an isolated pair of neutral Kr and Rh atoms, lowest electronic state found, head-on collision, by centre-of-mass energy by scalar-relativistic LDA (remark: not checked against measurements) => distance of closest approach at 1 eV 1.939 angstrom, distance of closest approach at 3 eV 1.822 angstrom, distance of closest approach at 10 eV 1.617 angstrom, distance of closest approach at 30 eV 1.390 angstrom, distance of closest approach at 100 eV 1.129 angstrom, distance of closest approach at 300 eV 0.899 angstrom
indium–tellurium neutral-atom pair in isolation, head-on approach along the lowest potential curve found, at the stated c.m. energy by scalar-relativistic PBE0 (remark: not checked against measurements) => distance of closest approach at 1 eV 2.025 angstrom, distance of closest approach at 3 eV 1.935 angstrom, distance of closest approach at 10 eV 1.755 angstrom, distance of closest approach at 30 eV 1.522 angstrom, distance of closest approach at 100 eV 1.241 angstrom, distance of closest approach at 300 eV 0.995 angstrom
chlorine–iron neutral-atom pair in isolation, head-on approach along the lowest potential curve found, at the stated c.m. energy by scalar-relativistic ωB97M-V (remark: not checked against measurements) => distance of closest approach at 1000 eV 0.4752 angstrom, distance of closest approach at 3000 eV 0.3184 angstrom
an isolated pair of neutral Sr and Cd atoms, lowest electronic state found, head-on collision, by centre-of-mass energy by scalar-relativistic LDA (remark: not checked against measurements) => distance of closest approach at 1000 eV 0.682 angstrom, distance of closest approach at 3000 eV 0.480 angstrom
chlorine–nickel neutral-atom pair in isolation, head-on approach along the lowest potential curve found, at the stated c.m. energy by scalar-relativistic ωB97M-V (remark: not checked against measurements) => distance of closest approach at 1000 eV 0.4842 angstrom, distance of closest approach at 3000 eV 0.3245 angstrom
niobium–hafnium neutral-atom pair in isolation, head-on approach along the lowest potential curve found, at the stated c.m. energy by scalar-relativistic PBE0 (remark: not checked against measurements) => distance of closest approach at 300 eV 0.931 angstrom, distance of closest approach at 1000 eV 0.699 angstrom, distance of closest approach at 3000 eV 0.517 angstrom
phosphorus–strontium neutral-atom pair in isolation, head-on approach along the lowest potential curve found, at the stated c.m. energy by scalar-relativistic PBE0 (remark: not checked against measurements) => distance of closest approach at 1000 eV 0.523 angstrom, distance of closest approach at 3000 eV 0.3458 angstrom
cobalt–tellurium neutral-atom pair in isolation, head-on approach along the lowest potential curve found, at the stated c.m. energy by scalar-relativistic LDA (remark: not checked against measurements) => distance of closest approach at 1000 eV 0.620 angstrom, distance of closest approach at 3000 eV 0.4471 angstrom
rhodium–palladium neutral-atom pair in isolation, head-on approach along the lowest potential curve found, at the stated c.m. energy by scalar-relativistic CCSD(T) (remark: not checked against measurements; less sure, as one determinant describes the pair poorly) => distance of closest approach at 1 eV 1.872 angstrom, distance of closest approach at 3 eV 1.783 angstrom, distance of closest approach at 10 eV 1.614 angstrom, distance of closest approach at 30 eV 1.404 angstrom, distance of closest approach at 3000 eV 0.4981 angstrom
an isolated pair of neutral Sc and Kr atoms, lowest electronic state found, head-on collision, by centre-of-mass energy by scalar-relativistic r2SCAN (remark: not checked against measurements) => distance of closest approach at 1 eV 2.368 angstrom, distance of closest approach at 3 eV 2.045 angstrom, distance of closest approach at 10 eV 1.714 angstrom, distance of closest approach at 30 eV 1.407 angstrom, distance of closest approach at 100 eV 1.076 angstrom, distance of closest approach at 300 eV 0.808 angstrom
an isolated pair of neutral Y and Cd atoms, lowest electronic state found, head-on collision, by centre-of-mass energy by scalar-relativistic ωB97M-V (remark: not checked against measurements) => distance of closest approach at 1000 eV 0.688 angstrom, distance of closest approach at 3000 eV 0.4842 angstrom
neon–lead neutral-atom pair in isolation, head-on approach along the lowest potential curve found, at the stated c.m. energy by scalar-relativistic CCSD(T) (remark: not checked against measurements; lacks spin-orbit coupling, which matters here) => distance of closest approach at 1 eV 2.114 angstrom, distance of closest approach at 3 eV 1.842 angstrom, distance of closest approach at 10 eV 1.548 angstrom, distance of closest approach at 30 eV 1.291 angstrom, distance of closest approach at 100 eV 1.021 angstrom
hydrogen–nickel neutral-atom pair in isolation, head-on approach along the lowest potential curve found, at the stated c.m. energy by scalar-relativistic LDA (remark: not checked against measurements) => distance of closest approach at 1 eV 0.950 angstrom, distance of closest approach at 3 eV 0.890 angstrom, distance of closest approach at 10 eV 0.761 angstrom, distance of closest approach at 30 eV 0.598 angstrom, distance of closest approach at 100 eV 0.4192 angstrom, distance of closest approach at 300 eV 0.2812 angstrom
chromium–tungsten neutral-atom pair in isolation, head-on approach along the lowest potential curve found, at the stated c.m. energy by scalar-relativistic CCSD(T) (remark: not checked against measurements; lacks spin-orbit coupling, which matters here; less sure, as one determinant describes the pair poorly) => distance of closest approach at 1 eV 1.547 angstrom, distance of closest approach at 10 eV 1.383 angstrom, distance of closest approach at 30 eV 1.236 angstrom
an isolated pair of neutral Sb and Pt atoms, lowest electronic state found, head-on collision, by centre-of-mass energy by scalar-relativistic LDA (remark: not checked against measurements; lacks spin-orbit coupling, which matters here) => distance of closest approach at 1 eV 1.843 angstrom, distance of closest approach at 3 eV 1.792 angstrom, distance of closest approach at 10 eV 1.674 angstrom, distance of closest approach at 30 eV 1.501 angstrom, distance of closest approach at 100 eV 1.256 angstrom
rubidium–barium neutral-atom pair in isolation, head-on approach along the lowest potential curve found, at the stated c.m. energy by scalar-relativistic MP2 (remark: not checked against measurements) => distance of closest approach at 1 eV 3.300 angstrom, distance of closest approach at 3 eV 2.574 angstrom, distance of closest approach at 10 eV 2.056 angstrom, distance of closest approach at 30 eV 1.674 angstrom, distance of closest approach at 100 eV 1.294 angstrom, distance of closest approach at 300 eV 0.976 angstrom
an isolated pair of neutral P and La atoms, lowest electronic state found, head-on collision, by centre-of-mass energy by scalar-relativistic ωB97M-V (remark: not checked against measurements) => distance of closest approach at 1 eV 1.816 angstrom, distance of closest approach at 3 eV 1.749 angstrom, distance of closest approach at 10 eV 1.604 angstrom, distance of closest approach at 30 eV 1.399 angstrom, distance of closest approach at 100 eV 1.114 angstrom, distance of closest approach at 300 eV 0.824 angstrom
an isolated pair of neutral Mg and Zn atoms, lowest electronic state found, head-on collision, by centre-of-mass energy by scalar-relativistic PBE0 (remark: not checked against measurements) => distance of closest approach at 1 eV 2.249 angstrom, distance of closest approach at 3 eV 1.914 angstrom, distance of closest approach at 10 eV 1.500 angstrom, distance of closest approach at 30 eV 1.165 angstrom, distance of closest approach at 100 eV 0.886 angstrom, distance of closest approach at 300 eV 0.666 angstrom
scandium–selenium neutral-atom pair in isolation, head-on approach along the lowest potential curve found, at the stated c.m. energy by scalar-relativistic ωB97M-V (remark: not checked against measurements) => distance of closest approach at 1 eV 1.759 angstrom, distance of closest approach at 3 eV 1.693 angstrom, distance of closest approach at 10 eV 1.543 angstrom, distance of closest approach at 30 eV 1.321 angstrom, distance of closest approach at 100 eV 1.036 angstrom, distance of closest approach at 300 eV 0.782 angstrom
argon–yttrium neutral-atom pair in isolation, head-on approach along the lowest potential curve found, at the stated c.m. energy by scalar-relativistic LDA (remark: not checked against measurements) => distance of closest approach at 1 eV 2.245 angstrom, distance of closest approach at 3 eV 1.997 angstrom, distance of closest approach at 10 eV 1.693 angstrom, distance of closest approach at 30 eV 1.398 angstrom, distance of closest approach at 100 eV 1.073 angstrom, distance of closest approach at 300 eV 0.805 angstrom
carbon–tellurium neutral-atom pair in isolation, head-on approach along the lowest potential curve found, at the stated c.m. energy by scalar-relativistic LDA (remark: not checked against measurements) => distance of closest approach at 1000 eV 0.4326 angstrom, distance of closest approach at 3000 eV 0.2742 angstrom
isolated neutral P–P atom pair, head-on approach along the lowest potential curve found, at the stated c.m. energy by scalar-relativistic ωB97M-V (remark: not checked against measurements) => distance of closest approach at 1000 eV 0.4169 angstrom, distance of closest approach at 3000 eV 0.2512 angstrom
chlorine–bismuth neutral-atom pair in isolation, head-on approach along the lowest potential curve found, at the stated c.m. energy by scalar-relativistic Hartree-Fock (remark: not checked against measurements; lacks spin-orbit coupling, which matters here) => distance of closest approach at 1 eV 1.992 angstrom, distance of closest approach at 3 eV 1.890 angstrom, distance of closest approach at 10 eV 1.698 angstrom, distance of closest approach at 30 eV 1.460 angstrom, distance of closest approach at 100 eV 1.153 angstrom
strontium–barium neutral-atom pair in isolation, head-on approach along the lowest potential curve found, at the stated c.m. energy by scalar-relativistic r2SCAN (remark: not checked against measurements) => distance of closest approach at 1 eV 2.675 angstrom, distance of closest approach at 3 eV 2.354 angstrom, distance of closest approach at 10 eV 1.988 angstrom, distance of closest approach at 30 eV 1.647 angstrom, distance of closest approach at 100 eV 1.285 angstrom, distance of closest approach at 300 eV 0.976 angstrom